Q: What does r2SCAN+rVV10 give for a substitutional selenium impurity at the tantalum site in 1T-TaS2 (1 out of 9)?
A: The substitution energy is 4.48 eV.

Task: estimate the SevenNet-0+D3(BJ) (machine-learned potential) result for a substitutional magnesium impurity at the indium site (site 7 of 7) in ordered In0.875Al0.125Sb (P1) (1 out of 14).
Answer: substitution energy -0.47 eV